First-principles data

SrNiF6 in R-3m, -1.5% biaxial strain in the (11-20) plane
functional: HSE06
calculated bandgap: 3.75 eV

MgZn<sub>5</sub>S<sub>2</sub>Se<sub>4</sub> in Cm
functional: LDA
calculated bandgap: 1.37 eV

LaZnGa in P4/nmm
functional: HSE06
formation energy from the elements: -0.50 eV per atom

ZrZnAl<sub>2</sub> in P4/mmm, at 1.5 GPa
functional: PBEsol
average volume per atom: 16.2 Å³ per atom

HfZr2TiN4 in Pmm2
functional: rev-vdW-DF2
formation energy from the elements: -1.87 eV per atom

Y<sub>3</sub>InO in Pm-3m
functional: PBEsol
room-temperature resistivity: 23.1 μΩ·cm

NiZnTe in F-43m
functional: r2SCAN
D(E) averaged from about 0.2 eV below to about 0.2 eV above E<sub>F</sub>: 0.260 states/eV per atom
average Fermi velocity: 5.036 10⁵ m/s

Mg2Pb3 in R-3m, +3.6% shear strain between [0001] and [11-20]
functional: r2SCAN
remark: without LO-TO splitting
highest optical phonon frequency at Γ: 206 1/cm